First-principles data

* copper iron tungsten oxide Cu₃Fe₂W₂O₁₂ (Pn-3, no. 201): r2SCAN+U magnetization M 0.37 μB/atom
* calcium iridium oxide Ca₃IrO₅ (C2/m, no. 12): r²SCAN magnetization M 0.00 μB/atom
* MnF3 (C2/c), gap: HSE06, wavelength: 589, thickness: 500: r2SCAN+U with independent particles and HSE06's gap, at 589 nm refractive index at 589 nm (for photon energies below the direct gap) 1.88, optical birefringence at λ = 589 nm (provided ħω is below the direct bandgap) 0.240
* Ba3V2O8 (R-3m): r²SCAN magnetization M 0.00 μB/atom
* Fe₇Al intermetallic (C2/m, no. 12), (111) surface plane: r²SCAN E_surf 2.55 J/m^2
* technetium cobalt boride TcCo₂B (Cmcm, no. 63): r²SCAN bulk modulus 235 GPa
* B₂CoCuO₅ (P-1, no. 2): r2SCAN+U density 4.18 g cm⁻³, energy relative to competing phases 73 meV per atom
* NiO₆SbSc₂ (P6₃/m, no. 176): r2SCAN+U+rVV10 (remark: the magnetic order is undecided) maximum local magnetic moment 0.96 Bohr magnetons, magnetic polarization J 0.03 T, energy change from FM to the most stable non-FM ordering -6 meV per magnetic atom
* TiNiSi (P-62m): r²SCAN density 5.76 g cm⁻³, energy relative to competing phases 42 meV per atom, E_coh 5.49 eV per atom, N(E_F) 0.49 per eV per atom
* copper mercury oxide CuHgO₂ (I4₁/a, no. 88): a study of an altermagnet's splitting in HSE06 (with r2SCAN+U's k-mesh correction) (remark: from a coarse k-mesh) mean AM spin splitting at the HSE06 level 0.082 eV
* manganese vanadium oxide MnV₄O₅ (C2/m, no. 12): HSE06 calculated direct band gap 2.78 eV, density 5.60 g cm⁻³, energy relative to competing phases 34 meV per atom
* Y3Sc2Al3O12 (Ia-3d): r²SCAN density 4.46 g cm⁻³, energy relative to competing phases -14 meV per atom, E_coh 6.97 eV per atom
* iron gallium germanide Fe₃Ga₃Ge₄ (Im-3m, no. 229), double counting: fixed, bands: pbesol, kelvin: 600: PBEsol+DMFT at 600 K with a fixed double counting magnetic-ion share of the DMFT DOS at the gap edge where that share is smaller (0 if gapless or if a wide band sets the gap) 0.00 %
* Ga₃H₄K₄MnO₁₂ (P1, no. 1): r²SCAN bulk modulus 32 GPa
* K3BaNb4O12 (Im-3m), bands: r2scan, kelvin: 600: r2SCAN+DMFT on the frontier bands at 600 K, paramagnetic paramagnetic DMFT energy gap in a low-energy model of the frontier bands 0.0 eV, mass renormalization m*/m_DFT from DMFT on the frontier bands 1.1, Sommerfeld coefficient γ per formula unit from DMFT on the frontier bands 7.1 mJ/(mol K²), long-time local moment m_z (frontier-band DMFT, PM phase) 0.1 Bohr magnetons
* AsI₂RbSr₂ (Pmmn, no. 59): r²SCAN magnetization M 0.00 μB/atom
* zinc titanium vanadium nitride Zn₉Ti₃V₄N₁₆ (P-4, no. 81), double counting: following, bands: pbesol, kelvin: 600: PBEsol+DMFT at 600 K magnetic-ion share of the DMFT DOS at the gap edge where that share is smaller (0 if gapless or if a wide band sets the gap) 0.00 %
* Nd₂PdPb intermetallic (Amm2, no. 38): r²SCAN (remark: 4f moments left out; the magnetic order is undecided) magnetization M 0.07 μB/atom
* U₂ReIr₃ intermetallic (P6₃/mmc, no. 194): r²SCAN density 19.11 g cm⁻³, energy relative to competing phases 69 meV per atom, E_coh 7.15 eV per atom, N(E_F) 0.63 per eV per atom
* Sr3MnO5 (Immm): r2SCAN+U ΔH_f -2.76 eV per atom
* nickel palladium oxide Ni₅PdO₈ (Pmmm, no. 47): r²SCAN maximum local magnetic moment 1.59 Bohr magnetons, magnetic polarization J 0.00 T, energy change from FM to the most stable non-FM ordering -157 meV per magnetic atom
* H₃Mn₄O₈ (Pm, no. 6): r2SCAN+U elastic shear modulus 76 GPa, Young's modulus 184 GPa
* manganese scandium nitride MnScN₂ (P2₁/c, no. 14): HSE06 ΔH_f -1.21 eV per atom
* ZnGeO2 (P212121): r²SCAN average volume per atom 14.3 A^3/atom